According to r2SCAN+rVV10, cubic sodium thallium chloride NaTl3Cl4 (I-43m) has a V/N of 26.9 Å3/atom.